Cd2SeI2 (I-4m2); the RPA on a reaction (on r2SCAN's orbitals); energy to give off solid I by the RPA 1.05 eV per I atom